Computed values

With DFT-r2SCAN, we obtain for tetragonal ZrAgSn₂ [P4/nmm, No. 129] a temperature coefficient of resistivity at room temperature of 0.35 % per K, a volume resistivity at 77 K of 5.3 μΩ-cm, a 8 nm wire resistivity at room temperature along the best of three axes of 45 μΩ-cm, a current-weighted carrier mean free path ℓ (300 K) of 6.3 nm, a Drude scattering time τ at room temperature of 9.7 fs and an electronic heat conductivity λ_e at room temperature by the Wiedemann–Franz–Lorenz law of 24 W/mK.
Calculations on rock-salt ScSb [Fm-3m] with PBEsol+SOC yield a temperature coefficient of resistivity at room temperature of 0.37 % per K, a volume resistivity at 77 K of 2.2 μΩ-cm, a 8 nm wire resistivity at room temperature along the best of three axes of 49 μΩ-cm, a current-weighted carrier mean free path ℓ (300 K) of 24 nm, a Drude scattering time τ at room temperature of 34 fs and an electronic heat conductivity λ_e at room temperature by the Wiedemann–Franz–Lorenz law of 46 W/mK.
Calculations on V3Rh [Pm-3n] with DFT-r2SCAN yield a temperature coefficient of resistivity at room temperature of 0.39 % per K, a volume resistivity at 77 K of 2.1 μΩ-cm, a 8 nm wire resistivity at room temperature along the best of three axes of 37 μΩ-cm, a current-weighted carrier mean free path ℓ (300 K) of 6.3 nm, a Drude scattering time τ at room temperature of 15 fs and an electronic heat conductivity λ_e at room temperature by the Wiedemann–Franz–Lorenz law of 32 W/mK.
With DFT-r2SCAN, we obtain for tetragonal La₂MgGa₇ [P-4m2, No. 115] a temperature coefficient of resistivity at room temperature of 0.35 % per K, a volume resistivity at 77 K of 9.1 μΩ-cm, a 8 nm wire resistivity at room temperature along the best of three axes of 60 μΩ-cm, a current-weighted carrier mean free path ℓ (300 K) of 3.9 nm, a Drude scattering time τ at room temperature of 5.7 fs and an electronic heat conductivity λ_e at room temperature by the Wiedemann–Franz–Lorenz law of 16 W/mK.
Calculations on cubic BaLaRh₄ [F-43m, No. 216] with DFT-r2SCAN yield a temperature coefficient of resistivity at room temperature of 0.35 % per K, a volume resistivity at 77 K of 7.2 μΩ-cm, a 8 nm wire resistivity at room temperature along the best of three axes of 56 μΩ-cm, a current-weighted carrier mean free path ℓ (300 K) of 4.3 nm, a Drude scattering time τ at room temperature of 7.9 fs and an electronic heat conductivity λ_e at room temperature by the Wiedemann–Franz–Lorenz law of 20 W/mK.
With DFT-r2SCAN, we obtain for tetragonal Mg₄In₂N [I4₁/amd, No. 141] a temperature coefficient of resistivity at room temperature of 0.38 % per K, a volume resistivity at 77 K of 1.7 μΩ-cm, a 8 nm wire resistivity at room temperature along the best of three axes of 27 μΩ-cm, a current-weighted carrier mean free path ℓ (300 K) of 28 nm, a Drude scattering time τ at room temperature of 30 fs and an electronic heat conductivity λ_e at room temperature by the Wiedemann–Franz–Lorenz law of 63 W/mK.
Calculations on tetragonal LaAuSb₂ [P4/nmm, No. 129] with PBEsol+SOC yield a temperature coefficient of resistivity at room temperature of 0.34 % per K, a volume resistivity at 77 K of 8.3 μΩ-cm, a 8 nm wire resistivity at room temperature along the best of three axes of 56 μΩ-cm, a current-weighted carrier mean free path ℓ (300 K) of 6.3 nm, a Drude scattering time τ at room temperature of 7.5 fs and an electronic heat conductivity λ_e at room temperature by the Wiedemann–Franz–Lorenz law of 18 W/mK.
Calculations on hexagonal YPdSn [P-62m, No. 189] with PBEsol+SOC yield a temperature coefficient of resistivity at room temperature of 0.35 % per K, a volume resistivity at 77 K of 6.2 μΩ-cm, a 8 nm wire resistivity at room temperature along the best of three axes of 33 μΩ-cm, a current-weighted carrier mean free path ℓ (300 K) of 9.3 nm, a Drude scattering time τ at room temperature of 18 fs and an electronic heat conductivity λ_e at room temperature by the Wiedemann–Franz–Lorenz law of 23 W/mK.
With DFT-r2SCAN, we obtain for hexagonal Zr₅AlSn₃ [P6₃/mcm, No. 193] a temperature coefficient of resistivity at room temperature of 0.36 % per K, a volume resistivity at 77 K of 12 μΩ-cm, a 8 nm wire resistivity at room temperature along the best of three axes of 41 μΩ-cm, a current-weighted carrier mean free path ℓ (300 K) of 3.4 nm, a Drude scattering time τ at room temperature of 9.2 fs and an electronic heat conductivity λ_e at room temperature by the Wiedemann–Franz–Lorenz law of 11 W/mK.
With DFT-r2SCAN, we obtain for CoNiSi4 [P4/mmm] a temperature coefficient of resistivity at room temperature of 0.43 % per K, a volume resistivity at 77 K of 0.50 μΩ-cm, a 8 nm wire resistivity at room temperature along the best of three axes of 23 μΩ-cm, a current-weighted carrier mean free path ℓ (300 K) of 24 nm, a Drude scattering time τ at room temperature of 23 fs and an electronic heat conductivity λ_e at room temperature by the Wiedemann–Franz–Lorenz law of 120 W/mK.
With DFT-r2SCAN, we obtain for Sc4As3S [Cmmm] a temperature coefficient of resistivity at room temperature of 0.39 % per K, a volume resistivity at 77 K of 1.6 μΩ-cm, a 8 nm wire resistivity at room temperature along the best of three axes of 32 μΩ-cm, a current-weighted carrier mean free path ℓ (300 K) of 14 nm, a Drude scattering time τ at room temperature of 19 fs and an electronic heat conductivity λ_e at room temperature by the Wiedemann–Franz–Lorenz law of 44 W/mK.
Calculations on Nb3Sb [Pm-3n] with DFT-r2SCAN yield a temperature coefficient of resistivity at room temperature of 0.37 % per K, a volume resistivity at 77 K of 8.9 μΩ-cm, a 8 nm wire resistivity at room temperature along the best of three axes of 97 μΩ-cm, a current-weighted carrier mean free path ℓ (300 K) of 5.1 nm, a Drude scattering time τ at room temperature of 13 fs and an electronic heat conductivity λ_e at room temperature by the Wiedemann–Franz–Lorenz law of 11 W/mK.
With DFT-r2SCAN, we obtain for orthorhombic Zr₃GaN [Cmcm, No. 63] a temperature coefficient of resistivity at room temperature of 0.38 % per K, a volume resistivity at 77 K of 4.4 μΩ-cm, a 8 nm wire resistivity at room temperature along the best of three axes of 24 μΩ-cm, a current-weighted carrier mean free path ℓ (300 K) of 4.7 nm, a Drude scattering time τ at room temperature of 9.9 fs and an electronic heat conductivity λ_e at room temperature by the Wiedemann–Franz–Lorenz law of 22 W/mK.
Calculations on tetragonal IrAl₄Ge [I4₁/amd, No. 141] with DFT-r2SCAN yield a temperature coefficient of resistivity at room temperature of 0.39 % per K, a volume resistivity at 77 K of 2.1 μΩ-cm, a 8 nm wire resistivity at room temperature along the best of three axes of 43 μΩ-cm, a current-weighted carrier mean free path ℓ (300 K) of 11 nm, a Drude scattering time τ at room temperature of 12 fs and an electronic heat conductivity λ_e at room temperature by the Wiedemann–Franz–Lorenz law of 43 W/mK.
With DFT-r2SCAN, we obtain for tetragonal Mg₄AuIn₂ [I4/mmm, No. 139] a temperature coefficient of resistivity at room temperature of 0.35 % per K, a volume resistivity at 77 K of 1.5 μΩ-cm, a 8 nm wire resistivity at room temperature along the best of three axes of 17 μΩ-cm, a current-weighted carrier mean free path ℓ (300 K) of 17 nm, a Drude scattering time τ at room temperature of 13 fs and an electronic heat conductivity λ_e at room temperature by the Wiedemann–Franz–Lorenz law of 94 W/mK.
Calculations on orthorhombic yttrium tritelluride (YTe₃) [Cmcm, No. 63] with PBEsol+SOC yield a temperature coefficient of resistivity at room temperature of 0.35 % per K, a volume resistivity at 77 K of 3.4 μΩ-cm, a 8 nm wire resistivity at room temperature along the best of three axes of 29 μΩ-cm, a current-weighted carrier mean free path ℓ (300 K) of 11 nm, a Drude scattering time τ at room temperature of 8.5 fs and an electronic heat conductivity λ_e at room temperature by the Wiedemann–Franz–Lorenz law of 41 W/mK.
With DFT-r2SCAN, we obtain for orthorhombic ScNi₄Si [Cmmm, No. 65] a temperature coefficient of resistivity at room temperature of 0.38 % per K, a volume resistivity at 77 K of 1.9 μΩ-cm, a 8 nm wire resistivity at room temperature along the best of three axes of 23 μΩ-cm, a current-weighted carrier mean free path ℓ (300 K) of 7.6 nm, a Drude scattering time τ at room temperature of 15 fs and an electronic heat conductivity λ_e at room temperature by the Wiedemann–Franz–Lorenz law of 48 W/mK.
With PBEsol+SOC, we obtain for orthorhombic La₂Ir₂Cu [Immm, No. 71] a temperature coefficient of resistivity at room temperature of 0.34 % per K, a volume resistivity at 77 K of 11 μΩ-cm, a 8 nm wire resistivity at room temperature along the best of three axes of 51 μΩ-cm, a current-weighted carrier mean free path ℓ (300 K) of 3.5 nm, a Drude scattering time τ at room temperature of 7.0 fs and an electronic heat conductivity λ_e at room temperature by the Wiedemann–Franz–Lorenz law of 15 W/mK.
With PBEsol+SOC, we obtain for hexagonal Zr₆RuSb₂ [P-62m, No. 189] a temperature coefficient of resistivity at room temperature of 0.35 % per K, a volume resistivity at 77 K of 18 μΩ-cm, a 8 nm wire resistivity at room temperature along the best of three axes of 61 μΩ-cm, a current-weighted carrier mean free path ℓ (300 K) of 1.7 nm, a Drude scattering time τ at room temperature of 5.3 fs and an electronic heat conductivity λ_e at room temperature by the Wiedemann–Franz–Lorenz law of 7.3 W/mK.
With PBEsol+SOC, we obtain for tetragonal Nb₂Sn [I4/mmm, No. 139] a temperature coefficient of resistivity at room temperature of 0.37 % per K, a volume resistivity at 77 K of 3.1 μΩ-cm, a 8 nm wire resistivity at room temperature along the best of three axes of 31 μΩ-cm, a current-weighted carrier mean free path ℓ (300 K) of 7.4 nm, a Drude scattering time τ at room temperature of 13 fs and an electronic heat conductivity λ_e at room temperature by the Wiedemann–Franz–Lorenz law of 32 W/mK.
With DFT-r2SCAN, we obtain for orthorhombic BaRu₂Ge₂ [Fddd, No. 70] a temperature coefficient of resistivity at room temperature of 0.36 % per K, a volume resistivity at 77 K of 12 μΩ-cm, a 8 nm wire resistivity at room temperature along the best of three axes of 89 μΩ-cm, a current-weighted carrier mean free path ℓ (300 K) of 8.7 nm, a Drude scattering time τ at room temperature of 25 fs and an electronic heat conductivity λ_e at room temperature by the Wiedemann–Franz–Lorenz law of 10 W/mK.
With DFT-r2SCAN, we obtain for NiCuAuZn [Pmmm] a temperature coefficient of resistivity at room temperature of 0.35 % per K, a volume resistivity at 77 K of 0.95 μΩ-cm, a 8 nm wire resistivity at room temperature along the best of three axes of 17 μΩ-cm, a current-weighted carrier mean free path ℓ (300 K) of 26 nm, a Drude scattering time τ at room temperature of 30 fs and an electronic heat conductivity λ_e at room temperature by the Wiedemann–Franz–Lorenz law of 140 W/mK.
With DFT-r2SCAN, we obtain for orthorhombic LaMg₆Zn₆ [Immm, No. 71] a temperature coefficient of resistivity at room temperature of 0.36 % per K, a volume resistivity at 77 K of 2.1 μΩ-cm, a 8 nm wire resistivity at room temperature along the best of three axes of 15 μΩ-cm, a current-weighted carrier mean free path ℓ (300 K) of 16 nm, a Drude scattering time τ at room temperature of 17 fs and an electronic heat conductivity λ_e at room temperature by the Wiedemann–Franz–Lorenz law of 59 W/mK.
Calculations on tetragonal VWMo₆ [P4/mmm, No. 123] with DFT-r2SCAN yield a temperature coefficient of resistivity at room temperature of 0.39 % per K, a volume resistivity at 77 K of 0.64 μΩ-cm, a 8 nm wire resistivity at room temperature along the best of three axes of 17 μΩ-cm, a current-weighted carrier mean free path ℓ (300 K) of 14 nm, a Drude scattering time τ at room temperature of 15 fs and an electronic heat conductivity λ_e at room temperature by the Wiedemann–Franz–Lorenz law of 110 W/mK.
Calculations on cubic Laves phase LaPt₂ with DFT-r2SCAN yield a temperature coefficient of resistivity at room temperature of 0.34 % per K, a volume resistivity at 77 K of 6.0 μΩ-cm, a 8 nm wire resistivity at room temperature along the best of three axes of 51 μΩ-cm, a current-weighted carrier mean free path ℓ (300 K) of 9.7 nm, a Drude scattering time τ at room temperature of 18 fs and an electronic heat conductivity λ_e at room temperature by the Wiedemann–Franz–Lorenz law of 26 W/mK.
With DFT-r2SCAN, we obtain for cubic HfRuPtZn [F-43m, No. 216] a temperature coefficient of resistivity at room temperature of 0.36 % per K, a volume resistivity at 77 K of 1.7 μΩ-cm, a 8 nm wire resistivity at room temperature along the best of three axes of 85 μΩ-cm, a current-weighted carrier mean free path ℓ (300 K) of 59 nm, a Drude scattering time τ at room temperature of 79 fs and an electronic heat conductivity λ_e at room temperature by the Wiedemann–Franz–Lorenz law of 77 W/mK.
Calculations on HfNi2Si2 [I4/mmm] with DFT-r2SCAN yield a temperature coefficient of resistivity at room temperature of 0.38 % per K, a volume resistivity at 77 K of 1.8 μΩ-cm, a 8 nm wire resistivity at room temperature along the best of three axes of 16 μΩ-cm, a current-weighted carrier mean free path ℓ (300 K) of 8.8 nm, a Drude scattering time τ at room temperature of 13 fs and an electronic heat conductivity λ_e at room temperature by the Wiedemann–Franz–Lorenz law of 61 W/mK.
Calculations on orthorhombic Y₂ScRuGa₃Ge₂ [Amm2, No. 38] with DFT-r2SCAN yield a temperature coefficient of resistivity at room temperature of 0.36 % per K, a volume resistivity at 77 K of 10 μΩ-cm, a 8 nm wire resistivity at room temperature along the best of three axes of 78 μΩ-cm, a current-weighted carrier mean free path ℓ (300 K) of 6.6 nm, a Drude scattering time τ at room temperature of 18 fs and an electronic heat conductivity λ_e at room temperature by the Wiedemann–Franz–Lorenz law of 10 W/mK.
With DFT-r2SCAN, we obtain for rhombohedral zirconium monoboride (ZrB) [R-3m, No. 166] a temperature coefficient of resistivity at room temperature of 0.41 % per K, a volume resistivity at 77 K of 1.8 μΩ-cm, a 8 nm wire resistivity at room temperature along the best of three axes of 26 μΩ-cm, a current-weighted carrier mean free path ℓ (300 K) of 11 nm, a Drude scattering time τ at room temperature of 20 fs and an electronic heat conductivity λ_e at room temperature by the Wiedemann–Franz–Lorenz law of 42 W/mK.
Calculations on rhombohedral MgRh₄Ga₃ [R-3m, No. 166] with DFT-r2SCAN yield a temperature coefficient of resistivity at room temperature of 0.37 % per K, a volume resistivity at 77 K of 0.64 μΩ-cm, a 8 nm wire resistivity at room temperature along the best of three axes of 25 μΩ-cm, a current-weighted carrier mean free path ℓ (300 K) of 53 nm, a Drude scattering time τ at room temperature of 51 fs and an electronic heat conductivity λ_e at room temperature by the Wiedemann–Franz–Lorenz law of 170 W/mK.
With PBEsol+SOC, we obtain for beta-WB [Cmcm] a temperature coefficient of resistivity at room temperature of 0.40 % per K, a volume resistivity at 77 K of 1.9 μΩ-cm, a 8 nm wire resistivity at room temperature along the best of three axes of 20 μΩ-cm, a current-weighted carrier mean free path ℓ (300 K) of 5.6 nm, a Drude scattering time τ at room temperature of 6.6 fs and an electronic heat conductivity λ_e at room temperature by the Wiedemann–Franz–Lorenz law of 51 W/mK.
With DFT-r2SCAN, we obtain for ScB4 [P4/mbm] a temperature coefficient of resistivity at room temperature of 0.42 % per K, a volume resistivity at 77 K of 4.0 μΩ-cm, a 8 nm wire resistivity at room temperature along the best of three axes of 43 μΩ-cm, a current-weighted carrier mean free path ℓ (300 K) of 8.8 nm, a Drude scattering time τ at room temperature of 13 fs and an electronic heat conductivity λ_e at room temperature by the Wiedemann–Franz–Lorenz law of 21 W/mK.